[AM05] Ga2MgGeO6 [R3, no. 146]: calculated bandgap = 3.21 eV
[AM05] chalcopyrite TlAgSe2: calculated bandgap = 0.00 eV; vs experimental value: TlAgSe2 (phase not stated): band gap 0.72 eV
[HISS] Ni2TiZrGe2 [R3m, no. 160]: calculated bandgap = 0.78 eV
[ωB97X] Zn3Cd2Se3TeS [Cm, no. 8]: calculated bandgap = 5.85 eV
[DD-RSH-CAM+SOC] NbGaBa2O6 [I4/mmm, no. 139], on the lattice of Sr2GaNbO6: calculated bandgap = 6.23 eV
[HISS] RaS2 [C2/c, no. 15], +1.6% biaxial strain in the (001) plane: calculated bandgap = 3.47 eV
[PBEsol] CuZnSn2Sb4 [I-4], at 4.5 GPa: calculated bandgap = 0.00 eV
[r²SCANh] CaGeF6 [Fm-3m, no. 225], at 4 GPa: calculated bandgap = 8.79 eV